DFT results

| Formula | Case | Functional | Remark | E_HOMO − E_HOMO(polar Pca2_1 phase), anion-aligned [eV] | Conduction band minimum relative to that of the polar Pca21 phase (aligned at the anions) [eV] |
|---|---|---|---|---|---|
| HfO2 in the antipolar Pbca structure, dual-substituted on the cation sublattice with 3.12% La and 3.12% P | stress-free, Hf30LaPO64 SQS supercell, one configuration | HSE06 on r2SCAN+rVV10 geometries | not checked against measurements | 0.08 | -0.13 |
| antipolar Pbca phase of Hf0.75Zr0.25O2 with 3.12% Ti substitution on the cation sublattice | stress-free, Hf23Zr8TiO64 SQS supercell, one configuration | HSE06 on r2SCAN+rVV10 geometries | not checked against measurements | -0.12 | -0.03 |
| monoclinic (P21/c) Hf0.5Zr0.5O2 with Al on 6.25% of the cation sites, Ti on 3.12% of the cation sites and compensating vacancies on 1.56% of the O sites | stress-free, one quasi-random Zr15Hf14Al2TiO63 cell | HSE06 on r2SCAN+rVV10 geometries | not checked against measurements | 0.10 | 0.05 |
| tetragonal Hf0.5Zr0.5O2:Se (P42/nmc), 6.25% anion-site substitution | stress-free, Hf16Zr16O60Se4 SQS supercell, one configuration | HSE06 on r2SCAN+rVV10 geometries | not checked against measurements; the tetragonal cell is distorted, and is tetragonal only on average | 0.11 | 0.09 |
| antipolar Pbca phase of Hf0.75Zr0.25O2 with 3.12% Ge substitution on the cation sublattice | stress-free, Hf23Zr8GeO64 SQS supercell, one configuration | HSE06 on r2SCAN+rVV10 geometries | not checked against measurements | 0.05 | -0.37 |
| tetragonal P42/nmc ZrO2 with Mg and Mo substituting 3.12% and 3.12% of the cations, respectively | stress-free, Zr30MgMoO64 SQS supercell, one configuration | HSE06 on r2SCAN+rVV10 geometries | not checked against measurements | -0.18 | 0.37 |
| Hf0.5Zr0.5O2:Tm (12.5 cat%) in the monoclinic P21/c phase with compensating V_O on 3.12% of sites | stress-free, Hf14Zr14Tm4O62 SQS supercell, one configuration | HSE06 on r2SCAN+rVV10 geometries | not checked against measurements; 4f levels left out | -0.03 | -0.23 |